| compound | symmetry | theory | energy difference ΔE with respect to the Cm phase [meV/atom] |
|---|---|---|---|
| SrSnSe₂ | P4/mmm | RPA@r2SCAN | 10.23 |